DFT results

Si5C [P3m1] | LAK | D(E) averaged from about 0.2 eV below to about 0.2 eV above E_F 0.016 states/eV per atom
lanthanum(III) selenide [C2/c] | GAM (remark: doubtful: it includes the strain energy of another functional's geometry) | E_f -1.6 eV atom⁻¹; vs experiment: La2Se3 (I-43d): formation enthalpy -223 kcal/mol (298 K)
Sc₃AlN₄ [I4/mmm] | DFT-HSE06 | calculated band gap 1.4 eV
Ga₂At₃ [I4₁/amd], +1.5% isotropic strain within the (110) plane | DFT-HSE06 | calculated band gap 0.0 eV
HgBe4S2Te3 [R3m] | MS0 (remark: doubtful: it includes the strain energy of another functional's geometry) | E_f -0.5 eV atom⁻¹
InGa3N2As2 [P3m1] | PET-MAD-S 1.6 (machine-learned potential) | bulk modulus B 90 GPa
BeCd₄Se₃Te₂ [Imm2] | DFT-HSE06 | lattice parameter a 4.273 Å | unit-cell edge length b 4.307 Å | c-axis length 31.18 Å | mass per unit volume 5.503 g/cc | nearest-neighbor distance averaged over all atoms 2.616 Å | minimum first-shell distance around Te 2.501 Å
HgBe3S3Se [R3m] | DFT-HSE06 | mass per unit volume 4.777 g/cc | nearest-neighbor distance averaged over all atoms 2.143 Å | lattice parameter a 3.638 Å | c-axis length 36.64 Å | average nearest-neighbor distance at the 4-coordinate Be site 2.177 Å